Computed values

Sr-doped antipolar orthorhombic Pbca HfO2 with 3.12% Sr on the cation sites and 1.56% charge-compensating O vacancies on the O sites, clamped to the polar phase's (111) plane at -2% biaxial strain, in its own lowest orientation, one quasi-random Hf31SrO63 cell by r2SCAN+rVV10 -> average AIM (Bader) charge of Sr 1.59 e, average AIM (Bader) charge of Hf 2.72 e, average AIM (Bader) charge of O -1.36 e